{"formula": "a-In–Ga–Zn–O with cation ratio In:Ga:Zn = 4:1:1", "case": "O atom (bonded to 3 In; to 4 In without the defect; 3.24 Å from the defect) at an O vacancy with one H 3.5 Å away (charge -1; as H on metal; the missing O was bonded to 2 In and 1 Ga; the metals nearest to the vacant site are In at 1.7 Å, In at 1.8 Å, In at 2.1 Å, In at 3.0 Å and In at 3.6 Å)", "xc": "LAK on r2SCAN geometries", "remark": "such values missed their lab check; a learned potential made the glass; it may ionize in a larger cell; metals trap two of the electrons, and in HSE06 such forms are almost never as stable as charge +1", "¹⁷O C_Q [MHz]": 4.12}
{"formula": "HfSiO4", "sg": "I41/amd", "case": "N on O's site next to Si on Hf's site, in its lowest form at each charge", "xc": "DD-r2SCAN", "remark": "the supercell may bias an open shell's anisotropy; not checked against measurements", "P_min (q = 0), lowest principal value of the elastic dipole tensor Pij (P > 0 for expansion) [eV]": -24.1, "P2 (q = 0), elastic dipole tensor eigenvalue with P1 ≤ P2 ≤ P3 (positive for expansion) [eV]": -18.7, "P1 in the 0 charge state (elastic dipole principal values ordered P1 ≥ P2 ≥ P3, positive for dilatation of the crystal) [eV]": 2.2}
{"formula": "intermediate in the aqueous cleavage of the Si-O bond of Si(CH2SiH3)(OH)2-OSiH3 (a cluster model of a low-k film or a silane's monolayer) by water (helped by H3PO4)", "case": "3 further explicit waters, etchant at 1 mol/L, associative path; at this point: adduct", "xc": "B3LYP-D4/C-PCM", "length of the Si–O bond to the leaving group [angstrom]": 1.908}
{"formula": "elementary step SiI3N(C(CH3)(NCH3))(CH3)* → SiI3* + Me-amd* on CoSi2(110) with mixed Co/Si termination", "case": "Me-amd: N,N'-dimethylacetamidinate", "xc": "harmonic transition-state theory on rev-vdW-DF2", "remark": "this method missed its lab check on barriers; the saddle is mainly another motion than the bond's breaking; further bonds break past the saddle", "300 °C reverse rate constant per site at unit coverages, log10(k/s⁻¹)": -9.5, "log10 of the reactive sticking coefficient at 300 °C": -2.6}